First-principles data

compound & symmetry & system & method & remark & result \\
\hline
Ruddlesden-Popper ZrBa2O4 & - & substitutional titanium impurity at the barium site, 1 in every 10 substituted & HSE06 & doubtful: the moment doesn't fit the electron count, so bands are partly filled on this k-mesh & computed maximum bandgap in the neighbourhood of the Fermi energy 3.130 eV; computed highest occupied to lowest unoccupied eigenvalue gap 0.000 eV; total magnetization of the cell 1.502 Bohr magnetons; maximum local spin moment 0.996 Bohr magnetons \\
barium niobium oxide (Ba2Nb5O9) & #123 & substitutional scandium impurity at the barium site, 1 in every 4 substituted & r2SCAN+SOC & - & D(E) averaged from about 0.4 eV below to about 0.4 eV above E_F 0.206 states/eV per atom \\
lead telluride (PbTe3) & #129 & substitutional selenium impurity at the tellurium site (next to 6 Te), 1 in every 24 substituted & r2SCAN & - & D(E) averaged from about 0.4 eV below to about 0.4 eV above E_F 0.410 states/eV per atom \\
Pd3Se4 & P-1 & I substituting for Se (5-fold site), 1 in 20 & r2SCAN & doubtful: it includes the strain energy of another functional's geometry & ΔE_sub 0.61 eV \\